Simulation summary

Pr$_3$ZrSb$_5$ (P6$_3$/mcm) / r2SCAN / ratio of the two largest principal plasma energies (smaller/larger) 0.41 / solar absorptivity of a planar surface 49 % / T$_{vis}$ (daylight, 200 nm thick film) 0.00 % / plasmonic figure of merit −ε′/ε″ at 555 nm 0.00 / reflectance at 555 nm 53 % / reflectance contrast between polarisations at 555 nm 9 points
HoRh3Ge7 (R-3c) / r2SCAN / ratio of the two largest principal plasma energies (smaller/larger) 1 / solar absorptivity of a planar surface 46 % / T$_{vis}$ (daylight, 10 nm thick film) 17 % / plasmonic figure of merit −ε′/ε″ at 633 nm 0.00 / reflectance at 633 nm 53 % / reflectance contrast between polarisations at 633 nm 1 points
YZrB$_4$ (P6/mmm) / r2SCAN / ratio of the two largest principal plasma energies (smaller/larger) 1 / solar absorptivity of a planar surface 51 % / T$_{vis}$ (daylight, 10 nm thick film) 30 % / plasmonic figure of merit −ε′/ε″ at 633 nm 0.00 / reflectance at 633 nm 39 % / reflectance contrast between polarisations at 633 nm 5 points
PaHfCo$_2$ (P2$_1$/m) / r2SCAN / ratio of the two largest principal plasma energies (smaller/larger) 0.89 / solar absorptivity of a planar surface 40 % / T$_{vis}$ (daylight, 200 nm thick film) 0.00 % / plasmonic figure of merit −ε′/ε″ at 555 nm 0.00 / reflectance at 555 nm 58 % / reflectance contrast between polarisations at 555 nm 2 points
HfPd$_2$Cd (Fm$\bar{3}$m) / r2SCAN / ratio of the two largest principal plasma energies (smaller/larger) 1 / solar absorptivity of a planar surface 38 % / T$_{vis}$ (daylight, 10 nm thick film) 54 % / plasmonic figure of merit −ε′/ε″ at 800 nm 2.314 / reflectance at 800 nm 82 % / reflectance contrast between polarisations at 800 nm 0 points
Sn5SbTe4 (I4/mmm) / r2SCAN / ratio of the two largest principal plasma energies (smaller/larger) 1 / solar absorptivity of a planar surface 29 % / T$_{vis}$ (daylight, 200 nm thick film) 0.00 % / plasmonic figure of merit −ε′/ε″ at 555 nm 0.75 / reflectance at 555 nm 73 % / reflectance contrast between polarisations at 555 nm 2 points
Y$_2$SbSe (R$\bar{3}$m) / r2SCAN / ratio of the two largest principal plasma energies (smaller/larger) 0.94 / solar absorptivity of a planar surface 58 % / T$_{vis}$ (daylight, 10 nm thick film) 54 % / plasmonic figure of merit −ε′/ε″ at 633 nm 0.00 / reflectance at 633 nm 24 % / reflectance contrast between polarisations at 633 nm 1 points
Ca$_2$Al$_3$Ge (Cm) / r2SCAN / ratio of the two largest principal plasma energies (smaller/larger) 0.95 / solar absorptivity of a planar surface 44 % / T$_{vis}$ (daylight, 10 nm thick film) 21 % / plasmonic figure of merit −ε′/ε″ at 532 nm 0.00 / reflectance at 532 nm 53 % / reflectance contrast between polarisations at 532 nm 11 points
Ti3SnO (Pm-3m) / r2SCAN / ratio of the two largest principal plasma energies (smaller/larger) 1 / solar absorptivity of a planar surface 42 % / T$_{vis}$ (daylight, 10 nm thick film) 29 % / plasmonic figure of merit −ε′/ε″ at 633 nm 0.48 / reflectance at 633 nm 63 % / reflectance contrast between polarisations at 633 nm 0 points
Y$_5$Si$_3$H (P6$_3$/mcm) / r2SCAN / ratio of the two largest principal plasma energies (smaller/larger) 0.68 / solar absorptivity of a planar surface 55 % / T$_{vis}$ (daylight, 200 nm thick film) 0.00 % / plasmonic figure of merit −ε′/ε″ at 555 nm 0.00 / reflectance at 555 nm 43 % / reflectance contrast between polarisations at 555 nm 0 points
full-Heusler Ni$_2$HfSn (Fm$\bar{3}$m) / r2SCAN / ratio of the two largest principal plasma energies (smaller/larger) 1 / solar absorptivity of a planar surface 52 % / T$_{vis}$ (daylight, 200 nm thick film) 0.00 % / plasmonic figure of merit −ε′/ε″ at 555 nm 0.00 / reflectance at 555 nm 45 % / reflectance contrast between polarisations at 555 nm 0 points
ordered ZrIn$_{0.8}$Al$_{0.2}$ (P4/m) / r2SCAN / ratio of the two largest principal plasma energies (smaller/larger) 1 / solar absorptivity of a planar surface 47 % / T$_{vis}$ (daylight, 10 nm thick film) 29 % / plasmonic figure of merit −ε′/ε″ at 633 nm 0.00 / reflectance at 633 nm 48 % / reflectance contrast between polarisations at 633 nm 1 points
NbRhGe (Pnma) / r2SCAN / ratio of the two largest principal plasma energies (smaller/larger) 0.88 / solar absorptivity of a planar surface 42 % / T$_{vis}$ (daylight, 10 nm thick film) 18 % / plasmonic figure of merit −ε′/ε″ at 633 nm 0.00 / reflectance at 633 nm 58 % / reflectance contrast between polarisations at 633 nm 3 points
Ag$_2$BiCuSe$_4$ (I$\bar{4}$) / r2SCAN / ratio of the two largest principal plasma energies (smaller/larger) 1 / solar absorptivity of a planar surface 68 % / T$_{vis}$ (daylight, 10 nm thick film) 69 % / plasmonic figure of merit −ε′/ε″ at 633 nm 0.00 / reflectance at 633 nm 22 % / reflectance contrast between polarisations at 633 nm 1 points
IrCu$_2$Ga$_7$ (P4/mnc) / r2SCAN / ratio of the two largest principal plasma energies (smaller/larger) 1 / solar absorptivity of a planar surface 35 % / T$_{vis}$ (daylight, 10 nm thick film) 13 % / plasmonic figure of merit −ε′/ε″ at 532 nm 0.107 / reflectance at 532 nm 62 % / reflectance contrast between polarisations at 532 nm 3 points
A15 Nb$_3$Te / r2SCAN / ratio of the two largest principal plasma energies (smaller/larger) 1 / solar absorptivity of a planar surface 39 % / T$_{vis}$ (daylight, 10 nm thick film) 11 % / plasmonic figure of merit −ε′/ε″ at 633 nm 0.00 / reflectance at 633 nm 63 % / reflectance contrast between polarisations at 633 nm 0 points